Crystal	Symmetry	System	Method	Remark	Result
BF3 adsorbed on Ru(0001), with a quarter layer of O in hcp hollows (2×2)	-	coverage 0.99 per nm², intact	r²SCAN+rVV10	-	slab deformation energy 0.29 eV; adsorbate distortion energy 1.65 eV; interaction term of the adsorption energy, with adsorbate and surface in their deformed geometries -2.70 eV; adsorption energy contribution from nonlocal vdW correlation -0.26 eV; ΔZPE_ads 0.01 eV; highest adsorbate harmonic frequency 1282 cm^-1
Rh	Fm-3m	A-type step on the (111) surface, unreconstructed monolayer-high step modeled by a (223) vicinal slab with 10.8 Å terraces, at the Rh site having 7 neighbors within a radius of 3.20 Å	DFT (PBEsol)	-	displacement u⊥ from the bulk lattice site (normal to the vicinal plane, positive outwards) -0.12 Å; average relative bond-length change Δd/d_bulk -1.8 %; occupied d-band center relative to the Fermi level -2.30 eV
CaF₂(111) facet	-	reaction Ca* + 2 F* + 2 Hacac(g) → Ca vacancy + Ca(acac)2(g) + 2 HF(g) at a top Ca atom (originally bonded to 7 F), A = 1.52 nm² per surface cell	RPBE//r²SCAN+rVV10	r2SCAN+rVV10 missed its lab check on which materials etch	net reaction energy per atom removed 3.87 eV
loss of Cl⁻ from CF₂ClBr on gas-phase electron attachment to leave neutral CF₂Br	-	-	PBE0-D3(BJ)//ωB97X-D3(BJ)	not checked against measurements	0 K thermochemical threshold energy -0.18 eV
Si(100)-(2×1):H with one H bonded to each Si of every dimer	-	band of the N-C stretch of CH2 bonded to C and N (mixed with the N-C stretch of CH3 bonded to N; skeletal bend at Si bonded to N and three Si; one mode per cell) at the reacting site after the step Si-H* + Hf(NEtMe)4 → Si-NEtMe* + HfH(NEtMe)3, A_cell = 1.2 nm²	r²SCAN+rVV10	not checked against measurements; this method's intensities are noisy on Si and Ge, and weak ones by twofold or more; the product may have lower forms	IR intensity per cell with the field normal to the surface 2.6 km/mol
oxygen vacancy in amorphous In–Ga–Zn–O (In:Ga:Zn = 10:1:1)	-	EF at CBM, ½O₂ as reference state, 177-atom structure no. 7	HSE06 (relaxed in HSE06)	a learned potential made the glass; not checked against measurements	minimum formation energy among the sites for charge +2 1.47 eV; minimum formation energy among the sites for charge 0 2.05 eV
amorphous SiO₂ with a surface OH density of 4.1 nm⁻²	-	etch step (*O)3SiF + HF(g) + iPrOH(g) → (*O)2SiF2 + *OH + CH3(CH(CH3)(OH))(g) (HF breaking the Si-O back bond, with iPrOH as the proton's relay), Si center, neighbors before reaction F (1.58 Å), O (1.60 Å), O (1.61 Å) and O (1.63 Å), scission of the 1.61 Å bond, 1.45 nm² cell	r²SCAN+rVV10	one patch of a glass that a learned potential made; one site of one small amorphous model; the reference surface relaxed to a lower form; the surface is metastable, as it has a lower form	new Si-F bond length in the product 1.58 Å; new O-H bond length in the product 0.96 Å
a parallel bilayer of ZrS2 on GaSe in AbbA CaB stacking	-	sites lettered from the bottom, anions in capitals, strained to a common lattice	optB86b-vdW	not checked against measurements	potential step ΔV (upper minus lower vacuum) -3.3 mV; in-plane rigid-layer mode frequency 12.6 cm^-1; out-of-plane rigid-layer mode frequency 31.5 cm^-1
rutile-structured TiO₂ with Ti-site Ge substitution (4 in 8 f.u.)	-	space group Cm, single quasi-random configuration, relaxed stress-free cell, referred to ideal rutile axes with a ≤ b	r²SCAN+rVV10	not checked against measurements; undoped rutile TiO2 comes out much too soft; includes local shifts around the defects	mean polar off-centring of titanium along the a axis 0.019 Å; avg. Ti polar shift ∥ b 0.019 Å; mean Ti polar displacement ⟨uc⟩ 0.002 Å
Ru/o-Hf₀.₅Zr₀.₅O₂/Ru stack in short circuit ((111)-oriented Pca2_1 film, (0001)-oriented metal)	-	6 cation planes thick, ordered alloy, at -2% biaxial strain, hcp Ru strained to fit the film, abrupt single-domain model, polarization counted from cubic fluorite	TASK on r²SCAN+rVV10 geometries	the same calculation in r2SCAN+rVV10 missed its lab check; includes any change in the interface's bonding	electron barrier change ΔΦn upon polarization switching (away from the electrode minus toward it) -0.26 eV
Al(acac)(CH₃)₂/Mo(111) adsorption complex	-	acac: acetylacetonate	optB88-vdW//rev-vdW-DF2	the same calculation in rev-vdW-DF2 missed its lab check on binding energies	ΔG_ads (harmonic approximation, 200 °C, 10 Pa) -1.43 eV; ΔG_ads (harmonic approximation, 300 °C, 10 Pa) -1.10 eV; ΔG_ads (harmonic approximation, 400 °C, 10 Pa) -0.78 eV
interstitial molecular H₂ in amorphous indium gallium oxide (In:Ga = 3:1)	-	mean over sites next to voids	r²SCAN + transition-state theory	a learned potential made the glass; not checked against measurements	log10 of the hop frequency (s⁻¹) of H₂ over its lowest migration barrier at 100 °C, q = 0 1.6; log10 of the hop frequency (s⁻¹) of H₂ over its lowest migration barrier at 250 °C, q = 0 4.7; log10 of the hop frequency (s⁻¹) of H₂ over its lowest migration barrier at 400 °C, q = 0 6.5
reaction Zn(C2H5)(acac)* → Zn(acac)* + C2H5* on Cu(111)	-	acac: acetylacetonate	rev-vdW-DF2	this method puts whole depositions too far uphill	ΔE_rxn (species adsorbed separately) 0.07 eV
gas-phase dissociative electron attachment e⁻ + SiMe3(OAc) → SiMe2(OAc) + CH3⁻	-	-	PBE0-D3(BJ)//ωB97X-D3(BJ)	not checked against measurements	0 K thermochemical threshold energy 3.88 eV
gaseous (tert-butylimido)tris(dimethylamido)tantalum (Ta(NtBu)(NMe2)3)	-	N atom (bonded to 2 C and Ta; one of 3 alike), isolated molecule	PBEsol ΔSCF on r²SCAN+rVV10 geometries	its lab check passed, but lacked some of these elements	N 1s binding energy (referenced to the vacuum level, calibrated to one measured line) 403.34 eV; N 1s core-level shift with respect to N bound to 3 H atoms in gaseous NH₃ -2.18 eV
Ga in place of one Ir atom 0.6 Å below the Si-terminated IrSi(011) surface	-	axes b < a < c, Ga relaxes off the site	rev-vdW-DF2	this method missed its lab check on pure metals; reference state: a whole plane shifted sideways, so it may depend on the slab's size	energy of segregation from the corresponding site 3.5 Å deep to this site (negative if favorable) -0.68 eV